Calculated properties

hexagonal CoSc₆As₂ (P6̄2m) by r2SCAN meta-GGA -> L* value 73, color coordinate a* 0.00, CIE b* 7, CIELAB chroma C* 7
tetragonal LaBa₂B₁₈ (P4/mmm) by r2SCAN meta-GGA -> L* value 59, color coordinate a* -5, CIE b* -3, CIELAB chroma C* 6